First-principles data

DFT (PBEsol) predicts that Sn2GeSi3N8 (space group #6) (+1.5% biaxial strain in the (001) plane) has a longest distance from Ge to its first shell of neighbours of 1.831 Å.
PBE+D3(BJ) predicts that GaB7N4P4 (space group #25) (at 3 GPa) has a longest distance from B to its first shell of neighbours of 1.771 Å and a change in volume of -7.708 %.
DFT (PBEsol) predicts that SnGe2SiO8 (space group #12) (+1% biaxial strain in the (001) plane, other dimensions held) has a calculated smallest direct gap of 1.559 eV.
MACE-MPA-0 (machine-learned potential) predicts that Ni3Cu3Sn2 (space group #166) has a lowest optical phonon at the zone centre (negative if imaginary) of 57.22 cm⁻¹.